DFT results

Q: What does r2SCAN+rVV10 give for P42/nmc tetragonal HfO₂, Ca on 3.12% of cation sites, compensating O vacancies on 1.56% of O sites (Hf₃₁CaO₆₃ SQS supercell, one configuration, matched to the polar phase's (001) plane at 0% biaxial strain, own lowest-energy orientation)?
A: The mean Bader charge of Ca is 1.59 e, the mean Bader charge of Hf is 2.73 e and the mean Bader charge of O is -1.37 e.